Calculations on the reaction O-Cr(C5H5)* + H2O → O-Cr(OH)* + CpH (co-reactant's ligand exchange; following O-H* + CrCp2 → O-Cr(C5H5)* + CpH; the grafted Cr is bonded to one O and one OH of the surface) on α-cristobalite SiO2(101) with single silanols (one OH per surface Si) at 4.9 per nm² (1.63 nm² cell) with ωB97M-V//r²SCAN+rVV10 (remark: r2SCAN+rVV10 missed its lab check on barriers; a lower path may exist) yield an activation barrier from the adsorbed state of 1.26 eV, a transition state energy with respect to the isolated reactants of 0.45 eV, a ΔE‡_rev (adsorbed products) of 0.90 eV and a ΔE‡_overall, largest rise from any state to a subsequent one, desorption step included of 1.54 eV.
With RPBE//r²SCAN+rVV10, we obtain for the etch step (*Ge)3GeBr + HF(g) → (*Ge)3GeF + HBr(g) (HF replacing Br) on Ge(111), with one Br on each top Ge atom (1.25 nm² cell) (remark: r2SCAN+rVV10 missed its lab check on barriers; a higher saddle may lie on the way) an intrinsic activation energy (relative to the adsorbed reactant) of 1.69 eV, a TS energy relative to separated reactants of 1.68 eV and a barrier for the reverse step, starting from the adsorbed products of 1.52 eV.